Simulation summary

In the lab, CdS (phase not stated) shows an ionisation energy of 7.26 eV (photothreshold). According to r2SCAN+rVV10, a hexagonal cadmium sulphide(21-30) slab [P63mc] (CdS-terminated, with CdS beneath, from the bulk band edges) has an ionization potential (IP) of 6.41 eV.
According to r²SCAN, a cubic ordered Ga0.25Al0.75As(210) slab [P-43m] (terminated by Ga (out of GaAl), with a half layer of As, a half layer of Al and 2 As beneath, from the bulk band edges) has an ionization potential (IP) of 5.16 eV.
According to r²SCAN, the (100) surface of Hf3N4 [C2/m] (ending in half a plane of Hf over N, from the bulk band edges) has an ionization potential (IP) of 2.37 eV.
According to HSE, the (10-10) surface of La4Ge3S12 [R3c] (ending in S over Ge, from the bulk band edges) has an ionization potential (IP) of 6.58 eV.
At the r2SCAN+rVV10 level, a monoclinic Cd2Ge2As3P(110) slab [C2] (terminated by a half layer of As, with Cd beneath, from the bulk band edges) shows an ionization potential (IP) of 4.51 eV.
At the HSE level, the (10-11) surface of CaMn(BO3)2 [R-3] (ending in O over half a plane of Ca and B, from the bulk band edges) shows an ionization potential (IP) of 7.84 eV.
According to HSE, a monoclinic BWO(010) slab [C2/m] (Bi2WO6-terminated, with Bi2WO6 beneath, from the bulk band edges) has an ionization potential (IP) of 7.15 eV.
At the HSE level, a monoclinic Cs2KRh(CN)6(10-1) slab [P21/c] (N-terminated, with CN and CN beneath, from the bulk band edges) shows an ionization potential (IP) of 8.71 eV.